Calculated properties

When the Pt–Na complex (Pt(Si)–Naᵢ) in Si (charge 0, spin 1/2, about C1 symmetry, nucleus: Si with 1 Pt at 2.32 Å and 3 Si at 2.33 to 2.38 Å, 2.32 Å from the atom with the most spin) is calculated with r²SCAN on HSE06 geometries (remark: the ground state is unsure), the spin-up minus spin-down electron count in the atom's Voronoi cell is 0.106 electrons.
When a Si vacancy near the interface of a HfO₂/SiO₂ stack on Si(110) (2.7 Å into the Si from interface 4, the lower (110) face of Si against SiO2, at a site bonded to 4 Si) is calculated with DFT (r2SCAN) (remark: one site in one model; one charge is only metastable; a nearby site is lower; a lower state of another sort isn't counted; not converged with the cell's size; the same calculation in HSE06 missed its lab check), the energy of the +2/+1 charge transition level above the valence-band maximum of silicon is -0.15 eV.
When Ga on Al's site next to Hf on Al's site in wurtzite AlN in P63mc (in its lowest form at each charge) is calculated with DD-r²SCAN (remark: its two charges lie on unlike sites or axes; not checked against measurements), the (0/-1) level relative to the valence band maximum is 5.73 eV, the pressure dependence of the (0/-1) level above E_V, d(E_T − E_V)/dP is 30 meV/GPa and the pressure coefficient of E_C − ε(0/-1) is 14 meV/GPa.
We ran DFT (r2SCAN) on a freestanding 0.22-nm-thick (100)-oriented thin film of TaC in Fm3̄m, #225 (conduction along [001] at 300 K, thickness of 1 atomic plane) (remark: not checked against measurements; magnetic here, unlike the bulk, perhaps spuriously) and found that its Sharvin conductance per width G_Sh/W at a Fermi-level offset of -0.2 eV is 1.32 G₀/nm, its Sharvin conductance per width G_Sh/W at a Fermi-level offset of -0.1 eV is 1.31 G₀/nm, its Sharvin conductance per width G_Sh/W at a Fermi-level offset of +0.1 eV is 1.00 G₀/nm and its Sharvin conductance per width G_Sh/W at a Fermi-level offset of +0.2 eV is 0.925 G₀/nm.